Computed values

rev-vdW-DF2//r²SCAN+rVV10 predicts that the reaction CH3S* → CH3* + S* at a full inhibitor layer of methanethiol (bound by MeSH → CH3S* + ½ H2; 7.8 per nm²) on clean Mo(110) (1.54 nm² cell) (remark: r2SCAN+rVV10 missed its lab check on layers' densities and losses; the products may lie far above their lowest places) has an energy change of reaction, with the products still adsorbed of -0.20 eV. rev-vdW-DF2 predicts that the reaction Al(CH3)* → Al* + CH3* on Al-terminated Al3Ta(110) (remark: this method puts whole depositions too far uphill) has a surface reaction energy ΔE, each adsorbate in its own cell of -0.06 eV.